{"compound": "monoclinic OsRu2Pd4", "space_group": "C2/m", "method": "r2SCAN", "mean distance from Os to its 12 nearest neighbours [Å]": 2.697, "mean distance from Ru to its 12 nearest neighbours [Å]": 2.710}